DFT results

Q: What does optB86b-vdW give for Pt2CoPdNi4Si4 in Amm2 (-1% biaxial strain in the (001) plane)?
A: The density of states N(E) averaged over approximately EF ± 0.4 eV is 0.340 states/eV per atom.